Computed values

MoFePt2 in P4/mmm
functional: PET-OMat-S (machine-learned potential)
Hill-averaged shear modulus GH: 109.2 GPa
E_VRH: 279.7 GPa
C11: 414.1 GPa
C12: 57.64 GPa
C13: 159.2 GPa
C33: 336.0 GPa

orthorhombic SiS2 in Ibam
functional: r2SCAN+D3(BJ)
Hill-averaged shear modulus GH: 8.23 GPa
E_VRH: 21.31 GPa
Voigt-Reuss-Hill Poisson ratio ν_VRH: 0.296

La2CoNiCu2Si4 in P4mm, 1 + 1 superlattice
functional: PET-OMat-S (machine-learned potential)
Hill-averaged shear modulus GH: 57.44 GPa
E_VRH: 147.2 GPa
highest zone-center phonon frequency of the computed cell: 315.4 1/cm
Voigt-Reuss-Hill Poisson ratio ν_VRH: 0.282
polycrystalline P-wave velocity: 5.453 km/s
S-wave velocity of the polycrystalline material: 3.007 km/s

MgFePd2 in Pmmm
functional: PET-OMat-S (machine-learned potential)
remark: not the ground state
Hill-averaged shear modulus GH: 40.06 GPa
E_VRH: 108.0 GPa
highest zone-center phonon frequency of the computed cell: 281.4 1/cm
Voigt-Reuss-Hill Poisson ratio ν_VRH: 0.348
polycrystalline P-wave velocity: 4.617 km/s
S-wave velocity of the polycrystalline material: 2.229 km/s

Li2YAg in F-43m
functional: PET-OMAD-S (machine-learned potential)
Hill-averaged shear modulus GH: 5.40 GPa
E_VRH: 15.50 GPa
C11: 43.53 GPa
C12: 37.91 GPa
C44: 8.36 GPa
highest zone-center phonon frequency of the computed cell: 328.2 1/cm

Y2PtAl in Amm2
functional: PET-OMat-S (machine-learned potential)
remark: doubtful: it relaxed to a cell whose proportions differ from the given one's by over 8%
Hill-averaged shear modulus GH: 24.03 GPa
E_VRH: 65.23 GPa
Voigt-Reuss-Hill Poisson ratio ν_VRH: 0.357
polycrystalline P-wave velocity: 3.933 km/s
S-wave velocity of the polycrystalline material: 1.853 km/s
Debye temperature from elastic constants: 216.1 K

Ti2Co4CuRh in P4/mmm, 1 + 1 superlattice
functional: MACE-MPA-0 (machine-learned potential)
Hill-averaged shear modulus GH: 99.61 GPa
E_VRH: 257.8 GPa
C11: 301.4 GPa
C12: 131.7 GPa
C13: 181.1 GPa
C33: 294.0 GPa

Sr2CaMgPb2 in P21/c, 2 + 2 superlattice
functional: SevenNet-0 (machine-learned potential)
Hill-averaged shear modulus GH: 10.55 GPa
E_VRH: 28.20 GPa
Voigt-Reuss-Hill Poisson ratio ν_VRH: 0.336
polycrystalline P-wave velocity: 2.837 km/s
S-wave velocity of the polycrystalline material: 1.410 km/s
Debye temperature from elastic constants: 145.3 K

Ga2TeSSe in Cc
functional: PET-OMAD-S (machine-learned potential)
Hill-averaged shear modulus GH: 14.97 GPa
E_VRH: 37.21 GPa
highest zone-center phonon frequency of the computed cell: 343.6 1/cm
Voigt-Reuss-Hill Poisson ratio ν_VRH: 0.243
polycrystalline P-wave velocity: 3.149 km/s
S-wave velocity of the polycrystalline material: 1.835 km/s

TaCoMo in P-4m2, 2 + 2 superlattice
functional: PET-OMat-S (machine-learned potential)
Hill-averaged shear modulus GH: 69.44 GPa
E_VRH: 188.6 GPa
Voigt-Reuss-Hill Poisson ratio ν_VRH: 0.358
polycrystalline P-wave velocity: 5.022 km/s
S-wave velocity of the polycrystalline material: 2.364 km/s
Debye temperature from elastic constants: 321.5 K

Li2TaNbO4 in P-3m1, 2 + 2 superlattice
functional: MACE-MPA-0 (machine-learned potential)
Hill-averaged shear modulus GH: 96.55 GPa
E_VRH: 245.2 GPa
Voigt-Reuss-Hill Poisson ratio ν_VRH: 0.270
polycrystalline P-wave velocity: 6.481 km/s
S-wave velocity of the polycrystalline material: 3.638 km/s
Debye temperature from elastic constants: 559.3 K

Nb2Co4AlGa in P4/nmm, 2 + 2 superlattice
functional: MACE-MPA-0 (machine-learned potential)
Hill-averaged shear modulus GH: 61.09 GPa
E_VRH: 167.0 GPa
Voigt-Reuss-Hill Poisson ratio ν_VRH: 0.367
polycrystalline P-wave velocity: 5.937 km/s
S-wave velocity of the polycrystalline material: 2.721 km/s
Debye temperature from elastic constants: 387.9 K